First-principles data

Pt3 Ta1 Zn2 (No. 123) was studied in HSE, where its elastic constant C33 equals 264.2 GPa, its elastic constant C44 equals 101.1 GPa, its Poisson's ratio (Hill average) equals 0.302, its longitudinal speed of sound in a polycrystal equals 4.416 km/s, its transverse speed of sound in a polycrystal equals 2.354 km/s and its elastic Debye temperature equals 318.0 K. Se6 Sn2 Zr1 (No. 164) was studied in rVV10, where its elastic constant C33 equals 36.01 GPa, its elastic constant C44 equals 8.61 GPa and its Poisson's ratio (Hill average) equals 0.276.